O vacancy with extra NH, near the a-HfO<sub>2</sub>/a-InGa<sub>3</sub>Zn<sub>2</sub>O<sub>8</sub> interface, 0.7 angstroms inside the InGa<sub>3</sub>Zn<sub>2</sub>O<sub>8</sub> (amorphous) from interface 1
functional: HISS
remark: one site in one model; a nearby site is lower; a lower state of another sort isn't counted; a lower structure may be missing; the passivant doesn't stay bonded at the defect; the defect moves or rebonds away from this site; includes a wider rearrangement of the stack; not checked against measurements
binding energy of NH relative to the isolated radical (Fermi energy at the a-InGa<sub>3</sub>Zn<sub>2</sub>O<sub>8</sub> valence-band maximum, positive if favourable): 13.85 eV
binding energy relative to an isolated NH radical (positive if bound) with the Fermi level at midgap of amorphous InGa<sub>3</sub>Zn<sub>2</sub>O<sub>8</sub>: 6.23 eV

O vacancy with added NH near the interface of SiO2 on Si(001) (model 2), 0.8 angstroms inside the silicon from interface 1
functional: r2SCAN meta-GGA
remark: one site in one model; not checked against measurements
NH binding energy (positive = bound) vs. the free radical, charge state 0 before and after: 5.05 eV
binding energy (positive if bound) relative to a free NH radical, Fermi level at the VBM of Si: 5.05 eV
E<sub>b</sub> (>0 bound, free NH radical reference) at midgap E<sub>F</sub> of Si: 5.05 eV
binding energy relative to an isolated NH radical (positive if bound), E<sub>F</sub> at the Si conduction-band minimum: 5.05 eV

V_O with NH added near the interface between amorphous HfO<sub>2</sub> and monolayer WSe<sub>2</sub>, 2.0 angstroms inside the HfO<sub>2</sub> (amorphous) from interface 1
functional: HSE06+D3(BJ)
remark: one site in one model; the defect moves or rebonds away from this site; includes a wider rearrangement of the stack; a lower structure may be missing; not checked against measurements
binding energy (positive if bound) relative to a free NH radical (Fermi level at the VBM of monolayer WSe2): 3.83 eV
binding energy (positive if bound) relative to a free NH radical (Fermi level at mid-gap of monolayer WSe2): 5.58 eV
binding energy (positive if bound) relative to a free NH radical (Fermi level at the CBM of monolayer WSe2): 7.33 eV

O vacancy with extra NH, near the a-HfO<sub>2</sub>/a-SiO<sub>2</sub> interface, 1.2 angstroms inside the HfO<sub>2</sub> (amorphous) from interface 1
functional: HSE06 hybrid DFT
remark: one site in one model; not checked against measurements
NH binding energy (positive = bound) vs. the free radical, charge state 0 before and after: 6.88 eV
energy gained on binding a free NH radical with the Fermi level at the bottom of the amorphous HfO<sub>2</sub> conduction band: 6.88 eV